[r2SCAN molecular dynamics] AlN(0001), with NH2 on three in four of the top Al atoms and NH3 on the rest, then modified (NH2 replaced by Cl: 1.0 per nm²), recoil ejection of Cl from the surface, kick along the outward normal to the Cl atom, which has 1 Cl-Al bond to the surface and lies 0.22 Å below the highest atom, 1.00 nm² cell at 0 K, one trajectory after a recoil of 6.736 eV: Cl kinetic energy perpendicular to the surface at 8.78 fs = 6.26 eV, Cl kinetic energy perpendicular to the surface at 17.78 fs = 5.67 eV, Cl kinetic energy perpendicular to the surface at 26.78 fs = 5.16 eV, Cl kinetic energy perpendicular to the surface at 37.28 fs = 4.61 eV, Cl kinetic energy perpendicular to the surface at 46.28 fs = 4.19 eV, Cl kinetic energy perpendicular to the surface at 58.28 fs = 3.71 eV